formula  system  method  remark  electron affinity (polarization's positive face) [eV]
a free-standing (111) film of 5 cation layers cut from polar orthorhombic (Pca21) HfO2  polar axis c, with 1 × (O²⁻ added on the positive face and O²⁻ taken off on the negative face) per 45 Å² cell  one-shot HSE06 on r2SCAN+rVV10 orbitals and geometries  not checked against measurements; the k-mesh can miss a band edge  1.98